La3YO6 (space group Ia-3) | derived from first-order quasi-harmonic phonons in HSE06 (with r2SCAN's k-mesh correction) | absolute difference between the HSE06 mean linear thermal expansion coefficient at 300 K and 17 × 10⁻⁶/K 9.10 ppm/°C
AlCuTe2 (space group I-42d) | derived from first-order quasi-harmonic phonons in HSE06 (with r2SCAN's k-mesh correction) | absolute difference between the HSE06 mean linear thermal expansion coefficient at 300 K and 17 × 10⁻⁶/K 7.27 ppm/°C